Computed values

DFT (r2SCAN) run on V_O defect in the interface region of a-SiO2 on a-InGaZnO4, interface model 2, 0.5 Å into the amorphous SiO2 from interface 2, at a site bonded to 1 Si + 2 Zn (remark: one site in one model; a metastable level in HSE06; includes a wider rearrangement of the stack; the same calculation in HSE06 missed its lab check) finished: transition level above valence band of amorphous InGaZnO4 (+1/0) = 1.29 eV
HISS run on V_O complex with 2 N replacing 2 neighboring O, near the a-Al2O3/a-InGaZnO4 interface, 6.4 Å into the amorphous InGaZnO4 from interface 1 (remark: one site in one model; a metastable level in HSE06; the glass itself may hold the carrier; includes a wider rearrangement of the stack; the same calculation in HSE06 missed its lab check) finished: transition level above valence band of amorphous InGaZnO4 (+2/+1) = 2.87 eV